DFT results

| Formula | Space group | Case | observed | Functional | Remark | Result |
|---|---|---|---|---|---|---|
| LaPd2Au | Pmma | Sr substituting for La, 1 in 8 | - | GGA-PBEsol | - | DOS within ~0.4 eV of EF 0.391 states/eV per atom |
| MgSc2Co | P4/mmm | Hf substituting for Sc, 1 in 16 | - | PBEsol+DMFT | - | maximum long-time d-shell magnetic moment in the paramagnetic phase 0.470 μB; largest instantaneous d-shell magnetic moment 1.478 μB |
| BiAsSe | No. 12 | - | - | r2SCAN+D3(BJ) | - | atomic volume 28 A^3/atom |
| Rh2Ga2Ge | P-3m1 | neutral Ge vacancy, 30-atom cell, from the pure elements | - | GGA-PBEsol | - | defect formation enthalpy ΔHf 2.1 eV |
| SnAs | No. 160 | - | - | PBEsol+D3 | doubtful: it includes the strain energy of another functional's geometry | formation energy 0.0 eV atom⁻¹ |
| Ti7Nb3Ga3Sb3 | No. 189 | aluminum-on-antimony substitution (Al_Sb), 1-in-6 replacement | - | PET-OMAD-S (machine-learned potential) | - | substitution energy 0.6 eV |
| Cs2TeO2F4 | No. 12 | nitrogen-on-oxygen substitution (N_O), 1-in-8 replacement | - | r²SCAN | - | cell spin magnetic moment 1 μB; largest local spin magnetic moment μ_spin 0.728 μB |
| NbMn2S6 | C2/m | - | - | rVV10 | - | net spin moment 0.6 μB per atom |
| In6As5Sb | No. 115 | zinc-on-indium substitution (Zn_In) (site 3 of 3), doped with 16.7% zinc | - | r²SCAN | - | calculated HOMO-LUMO gap 0.000 eV |
| Na3AuO2 | No. 136 | cadmium-on-gold substitution (Cd_Au), 1-in-8 replacement | - | GGA-PBEsol | - | substitution energy 0.8 eV |
| ordered Cd0.8Zn0.2S0.2Se0.8 | No. 160 | neutral antisite sulfur on the selenium sublattice (S_Se) (site 1 of 4), 30-atom cell, chemical potentials of the pure elements | - | DFT-LDA | doubtful: it includes the strain energy of another functional's geometry | defect formation enthalpy ΔHf -0.2 eV |
| Ti6CuAl5 | Cmmm | - | - | HSE | - | DOS within ~0.4 eV of EF 0.631 states/eV per atom |
| PtPdS4 | P21/c | neutral S vacancy (next to 2 Pd and 1 S), 24-atom cell, from the pure elements | - | SCAN+rVV10 | doubtful: it includes the strain energy of another functional's geometry | defect formation enthalpy ΔHf 2.4 eV |
| BaMg6Sn2 | P4/mmm | - | - | r2SCAN+SOC | - | DOS within ~0.4 eV of EF 0.300 states/eV per atom |
| wurtzite CdSe | - | (10-10) facet, film 14.9 angstroms in thickness | bulk CdSe (P63mc): band gap 1.7 eV (bulk) | HSE06@PBE | - | calculated smallest valence-to-conduction band gap at the same k-point 1.772 eV |
| Mg2Ag2In | No. 127 | gallium-on-indium substitution (Ga_In), 1-in-6 replacement | - | r²SCAN | - | substitution energy 0.4 eV |